Relaxed structures from a DFT study of Na on Zn's site next to interstitial H in ZnS (F-43m)

They can include metastable forms, forms that only their symmetry keeps from distorting, and reference structures, such as a clean host or a free molecule. Many lattices were held, and may come from another functional. Learned potentials proposed many of the starting structures, and made any amorphous part.

A supercell with the defect (1 H, 1 Na, 108 S and 107 Zn atoms), relaxed in r2SCAN:
217
Lattice="0 16.1704 0 -16.1704 0 0 0 0 16.1704" pbc="T T T"
Zn -0.025 -0.001 0.001
Zn -13.481 2.695 0.001
Zn -10.804 5.414 0.004
Zn -5.39 5.365 0.001
Zn -13.463 8.098 0.001
Zn -2.695 8.079 0
Zn -16.147 10.756 0.004
Zn -2.618 2.773 0.154
H -6.054 15.503 0.668
S -14.831 1.346 1.344
S -9.448 1.37 1.339
S -12.138 4.049 1.348
S -9.437 6.743 1.35
S -4.043 6.73 1.345
S -12.12 9.441 1.349
S -6.734 9.429 1.343
S -1.341 9.422 1.348
S -9.43 12.13 1.342
S -4.021 12.111 1.339
S -12.131 14.827 1.343
S -6.748 4.046 1.359
S -1.271 4.119 1.402
S -14.802 6.758 1.354
S -14.818 12.124 1.35
S -6.836 14.722 1.445
S -1.344 14.812 1.359
S -3.952 1.439 1.504
Zn -13.482 0.003 2.693
Zn -2.653 0.021 2.722
Zn -8.133 0.094 2.744
Zn -16.143 2.694 2.726
Zn -10.794 2.709 2.7
Zn -5.369 2.739 2.724
Zn -13.471 5.399 2.702
Zn -8.088 5.395 2.698
Zn -2.695 5.417 2.726
Zn -16.161 8.089 2.702
Zn -10.776 8.092 2.697
Zn -5.388 8.078 2.694
Zn -13.469 10.785 2.697
Zn -8.075 10.777 2.686
Zn -2.681 10.765 2.7
Zn -5.296 13.424 2.746
Zn -16.165 13.473 2.699
Zn -10.784 13.485 2.686
S -12.131 1.349 4.043
S -9.437 4.046 4.047
S -12.122 6.747 4.044
S -6.74 6.743 4.047
S -14.814 9.438 4.044
S -9.427 9.443 4.037
S -4.041 9.429 4.043
S -12.117 12.133 4.037
S -6.732 12.131 4.04
S -1.343 12.124 4.047
S -14.817 14.821 4.047
S -9.428 14.829 4.037
S -6.729 1.371 4.059
S -1.305 1.355 4.085
S -14.806 4.055 4.059
S -4.034 4.085 4.085
S -1.335 6.755 4.06
S -4.02 14.831 4.059
Zn -10.78 0.006 5.39
Zn -5.385 0.004 5.397
Zn -13.471 2.697 5.4
Zn -8.09 2.71 5.405
Zn -2.687 2.702 5.394
Zn -16.166 5.394 5.402
Zn -10.782 5.396 5.392
Zn -5.394 5.414 5.414
Zn -13.473 8.088 5.393
Zn -8.087 8.092 5.386
Zn -2.693 8.089 5.4
Zn -16.164 10.778 5.392
Zn -10.776 10.784 5.386
Zn -5.383 10.779 5.392
Zn -13.468 13.474 5.386
Zn -8.076 13.485 5.393
Zn -2.68 13.47 5.406
Zn -16.147 16.167 5.414
S -9.433 1.348 6.742
S -4.038 1.351 6.741
S -12.129 4.05 6.738
S -6.738 4.049 6.748
S -1.342 4.048 6.747
S -14.818 6.742 6.742
S -9.434 6.747 6.732
S -12.123 9.438 6.733
S -6.739 9.441 6.73
S -1.34 9.432 6.739
S -14.814 12.126 6.732
S -9.427 12.133 6.727
S -4.041 12.127 6.742
S -12.119 14.821 6.729
S -6.733 14.827 6.741
S -1.341 14.823 6.748
S -14.815 1.355 6.752
S -4.035 6.746 6.753
Zn -13.462 -0.001 8.072
Zn -8.083 0.002 8.092
Zn -2.695 -0.001 8.091
Zn -10.79 2.697 8.081
Zn -5.39 2.694 8.091
Zn -0.006 2.697 8.095
Zn -13.48 5.389 8.09
Zn -8.093 5.399 8.081
Zn -2.693 5.384 8.096
Zn -10.783 8.088 8.083
Zn -5.391 8.098 8.073
Zn -0.001 8.08 8.09
Zn -13.473 10.777 8.083
Zn -8.087 10.785 8.078
Zn -2.693 10.77 8.081
Zn -16.161 13.468 8.081
Zn -10.776 13.474 8.078
Zn -5.388 13.477 8.092
S -6.734 1.347 9.441
S -12.143 1.355 9.424
S -1.357 1.351 9.443
S -14.828 4.044 9.438
S -4.039 4.033 9.443
S -9.45 4.055 9.416
S -12.132 6.742 9.428
S -1.346 6.732 9.438
S -6.744 6.758 9.412
S -14.818 9.429 9.428
S -9.434 9.438 9.423
S -4.035 9.418 9.425
S -12.122 12.126 9.423
S -6.74 12.124 9.427
S -1.335 12.111 9.416
S -14.802 14.817 9.412
S -9.437 14.82 9.427
S -4.043 14.826 9.441
Zn -16.135 0.01 10.744
Zn -5.379 5.426 10.744
Zn -5.39 -0.001 10.805
Zn -13.486 2.697 10.786
Zn -8.116 2.694 10.753
Zn -2.717 2.673 10.815
Zn -10.792 5.394 10.776
Zn -0.011 5.379 10.791
Zn -13.48 8.08 10.781
Zn -8.092 8.089 10.771
Zn -2.693 8.075 10.787
Zn -16.167 10.769 10.777
Zn -10.782 10.778 10.774
Zn -5.394 10.756 10.757
Zn -2.696 13.445 10.754
Zn -13.471 13.468 10.771
Zn -8.089 13.472 10.774
Zn -10.805 16.167 10.756
S -14.834 1.351 12.137
S -9.475 1.355 12.085
S -12.137 4.048 12.122
S -1.359 4.031 12.139
S -6.792 4.119 12.05
S -14.828 6.732 12.126
S -4.039 6.727 12.138
S -9.449 6.755 12.115
S -12.129 9.432 12.12
S -6.738 9.422 12.121
S -1.343 9.424 12.123
S -14.806 12.111 12.115
S -9.437 12.123 12.124
S -4.035 12.086 12.086
S -12.139 14.823 12.121
S -6.749 14.812 12.124
S -1.271 14.769 12.052
S -4.058 1.331 12.189
Zn -8.113 0.02 13.432
Zn -5.548 2.768 13.396
Zn -5.372 13.447 13.432
Zn -2.62 16.013 13.401
Zn -13.481 0 13.476
Zn -10.784 2.703 13.467
Zn -0.036 2.673 13.497
Zn -13.486 5.384 13.474
Zn -8.116 5.417 13.475
Zn -2.718 5.353 13.498
Zn -10.79 8.089 13.473
Zn -5.39 8.079 13.476
Zn -0.007 8.075 13.474
Zn -13.471 10.77 13.473
Zn -8.09 10.766 13.461
Zn -2.688 10.777 13.468
Zn -16.144 13.445 13.476
Zn -10.796 13.469 13.46
S -6.896 1.438 14.733
S -3.955 14.665 14.734
S -1.408 1.331 14.838
S -12.131 1.352 14.818
S -14.833 4.033 14.819
S -4.061 3.98 14.839
S -9.475 4.085 14.814
S -12.143 6.746 14.816
S -6.734 6.729 14.824
S -1.357 6.726 14.819
S -14.815 9.418 14.816
S -9.433 9.429 14.822
S -4.038 9.429 14.819
S -12.132 12.127 14.822
S -6.73 12.112 14.801
S -1.306 12.086 14.815
S -14.831 14.826 14.824
S -9.451 14.831 14.8
Na -4.484 0.907 15.264
Zn -8.113 2.74 16.149
Zn -8.138 13.424 16.076
Zn -10.787 0.006 16.166
Zn -16.135 5.426 16.161
Zn -8.084 8.078 16.168
Zn -10.782 10.778 16.163
Zn -5.386 10.773 16.165
Zn -2.652 13.447 16.15
Zn -13.483 13.477 16.168
